orthorhombic In<sub>2</sub>GaN<sub>2</sub>As (space group Imm2)
functional: PBE
bulk modulus: 95 GPa

rhombohedral LuBi<sub>2</sub>FeO<sub>6</sub> (space group R3)
functional: PET-OMat-S (machine-learned potential)
bulk modulus: 96 GPa

Sn (space group I4/mmm)
functional: PET-OMAD-S (machine-learned potential)
bulk modulus: 37 GPa
experimental value: Sn (tetragonal, I41/amd): bulk modulus 55.4 GPa (298 K)

monoclinic Sc<sub>3</sub>Ga<sub>2</sub>AlN<sub>6</sub> (space group Cm)
functional: PET-OMat-S (machine-learned potential)
bulk modulus: 129 GPa

monoclinic TiFe<sub>5</sub>Co<sub>6</sub> (space group P2/m)
functional: MACE-MPA-0 (machine-learned potential)
bulk modulus: 200 GPa

cubic PdCd<sub>3</sub> (space group Pm-3m)
functional: PBEsol
bulk modulus: 103 GPa

orthorhombic ordered Hf<sub>0.5</sub>Ti<sub>0.5</sub>Si<sub>2</sub> (space group F222)
functional: PET-OMat-S (machine-learned potential)
bulk modulus: 134 GPa

orthorhombic Cu<sub>6</sub>AlSn (space group Pmm2)
functional: SevenNet-l3i5 (machine-learned potential)
bulk modulus: 125 GPa

orthorhombic ordered AgIn<sub>0.5</sub>Al<sub>1.5</sub> (space group Fmm2)
functional: MACE-MPA-0 (machine-learned potential)
bulk modulus: 66 GPa

GaP
functional: r2SCAN
bulk modulus: 90 GPa
experimental value: bulk modulus 88 GPa (293 K)

tetragonal MnFe<sub>2</sub>Ni<sub>9</sub> (space group P4/mmm)
functional: PET-OMat-S (machine-learned potential)
bulk modulus: 168 GPa

tetragonal Ba<sub>2</sub>ZrSnO<sub>6</sub> (space group P4/mmm), in the unit cell of Sr<sub>2</sub>ZrSnO<sub>6</sub>
functional: PBEsol
bulk modulus: 194 GPa

Mg2AuCu3 (space group R-3m)
functional: EAM (force field)
bulk modulus: 102 GPa

trigonal CaMg<sub>2</sub>Sb<sub>2</sub> (space group P-3m1)
functional: PBEsol
bulk modulus: 43 GPa

monoclinic Ti<sub>3</sub>NbNi<sub>2</sub>Al<sub>6</sub> (space group P2/m)
functional: PET-OMat-S (machine-learned potential)
bulk modulus: 127 GPa

bcc K
functional: r2SCAN
bulk modulus: 3 GPa
experimental value: bulk modulus 3.1 GPa (293 K)

monoclinic ordered InP<sub>0.5</sub>As<sub>0.5</sub> (space group Pm)
functional: GFN1-xTB (tight binding)
bulk modulus: 60 GPa

rhombohedral Cs<sub>4</sub>HfGeCl<sub>12</sub> (space group R-3m)
functional: PET-OMat-S (machine-learned potential)
bulk modulus: 9 GPa

monoclinic SrYbMg<sub>4</sub>Sb<sub>4</sub> (space group P2/m)
functional: PET-OMat-S (machine-learned potential)
bulk modulus: 42 GPa

rhombohedral KNbO3 (space group R3m)
functional: PBEsol
bulk modulus: 133 GPa
experimental value: KNbO3 (perovskite, Amm2): bulk modulus 138 GPa

ZnO (space group P42/mnm)
functional: PET-OMat-S (machine-learned potential)
bulk modulus: 120 GPa
experimental value: ZnO (P63mc): bulk modulus 139.4 GPa (adiabatic)

2H-SiC (space group P63mc)
functional: PBE
bulk modulus: 213 GPa
experimental value: SiC (phase not stated): bulk modulus 224 GPa

hexagonal MoSeTe (space group P6<sub>3</sub>mc)
functional: PET-OMat-S+D3(BJ) (machine-learned potential)
bulk modulus: 55 GPa

rhombohedral Ga<sub>7</sub>N<sub>3</sub>As<sub>3</sub>P (space group R3m)
functional: MACE-MPA-0 (machine-learned potential)
bulk modulus: 75 GPa